Simulation summary

compound	space group	system	functional	remark	result
niobium (Nb)	No. 229	vacancy-mediated migration of Ca, on Nb's site, paired with a vacancy of Nb	RPBE on r2SCAN geometries	not checked against measurements	migration barrier (in all three dimensions) 0.88 eV; top of the highest hop in which the guest moves (above the lowest guest-vacancy pair) 0.04 eV; solute-vacancy binding energy (positive if they attract) 0.94 eV
dissociation of adsorbed SiFI2 into adsorbed SiI2 and adsorbed F on the Si-terminated (021) surface of ZrSi2 (c < a < b setting)	-	-	optB88-vdW//rev-vdW-DF2	not checked against measurements	reaction energy (each species adsorbed separately) -0.21 eV
gas-phase abstraction W((CH3)3CN)2(N(CH3)2)2 + CH3 → W((CH3)3CN)2(CH3NCH2)(N(CH3)2) + CH4	-	-	ωB97M-V//ωB97X-D3(BJ)	-	Eckart tunneling factor at the highest transition state (100 °C) 5; Eckart tunneling factor at the highest transition state (200 °C) 2.6; Eckart tunneling factor at the highest transition state (300 °C) 1.9; Eckart tunneling factor at the highest transition state (400 °C) 1.6
Pt(111) (clean surface)	-	N atom (in C2H6N; bonded to 2 C, and to 2 Pt of the surface) of the adsorbed product of the step SiMe3* → SiMe2* + Me* (earlier: SiMe3(NMe2) dissociates at its bond to NMe2), coverage 0.94 per nm²	r2SCAN ΔSCF on r2SCAN+rVV10 geometries	its lab check passed, but had no case like this; the program warned about the relaxation's electronic state; the product may have lower forms	core-level N 1s binding energy (from the Fermi level, calibrated to one measured line) 398.50 eV
hydrogen interstitial close to the amorphous La2O3/amorphous SiO2 interface	-	5.5 Å into the amorphous La2O3 from interface 1, bonded to 1 La + 1 O at charge +2, bonded to 4 La at charge -1	HISS	one site in one model; includes a wider rearrangement of the stack; not converged with the cell's size; its depth differs with its charge; the same calculation in HSE06 missed its lab check	transition level above valence band of amorphous La2O3 (+1/-1) 3.85 eV
single adatom of Zn at a step of type A (square microfacet) on Ag(111)	-	-	transition-state theory on r2SCAN+rVV10	this method missed its lab check on barriers; the prefactor is assumed, and may be tenfold off	rate per path of descending the step by exchange (25 °C) 4.5e+08 s⁻¹; rate per path of descending the step by exchange (100 °C) 2.3e+09 s⁻¹; rate per path of descending the step by exchange (250 °C) 1.5e+10 s⁻¹; rate per path of descending the step by exchange (400 °C) 4.2e+10 s⁻¹
Si(100)-(2×1):Cl with Cl–Si–Si–Cl dimers	-	surface Si atom (bonded to 3 Si, and to C of the adsorbate; 1.9 Å below the adsorbate-free surface's top heavy atom) beside reacted Hf(MeCp)2Me(OMe) (split into C13H17ClHfO (with Cl from the slab, with no bond to the surface) and CH3 (on Si)), coverage 0.42 per nm²	PBEsol ΔSCF on r2SCAN+rVV10 geometries	its lab check passed, but had no case like this; other products may be lower	core-level Si 2p3/2 binding energy (from the vacuum level of the adsorbate-free surface, calibrated to one measured line) 105.08 eV; core-level Si 2p3/2 binding-energy shift (relative to the substrate's own line) 0.07 eV
clean GaAs(111)A-(2×2) surface	-	reaction InCl(g) → InCl* (adsorption of a growth species), 1.66 nm² cell	ωB97M-V//r2SCAN+rVV10	not checked against measurements	adsorption energy (negative if bound) -0.58 eV
bare (100) surface of ZrN	-	ordered monolayer of the thiol C12H26S (R-SH → RS* + ½ H2, R = dodecyl), 3.18 molecules per nm², 1 per cell	rev-vdW-DF2	-	number of gauche bonds in the tails 0 per cell; mean number of bonds to the surface 2 per molecule; mean bond length from the molecule's S to the surface's Zr 2.75 Å
single Zr atom on free-standing monolayer 1H-WS2 with one S of the top layer substituted by O	-	-	r2SCAN+rVV10	not checked against measurements; assumes that the spin changes freely	barrier to pass through the sheet from where it lands (from above) 3.81 eV; barrier to pass through the sheet from where it lands (from below) 2.69 eV
β-phase Si3N4(0001) at coverages of 6.0 NH2 nm⁻² and 6.0 NH nm⁻²	-	reaction N-H* + Mg(EtCp)2 → N-Mg(EtCp)* + EtCpH (first ligand exchange), 1.50 nm² cell	RPBE//r2SCAN+rVV10	not checked against measurements; includes a rearrangement after desorption	desorption energy of the gaseous product -1.00 eV
cubic ZnS (F-43m) with I on 3.12% of the S sites (8.0×10²⁰ cm⁻³)	-	periodic array of neutral dopants, at the undoped r2SCAN lattice, no spin-orbit coupling	r²SCAN	not checked against measurements	dopant scattering potential for electrons (rms matrix element times cell volume, between states 0.58 Å⁻¹ apart and 1.17 eV from the band edge) 78 eV Å³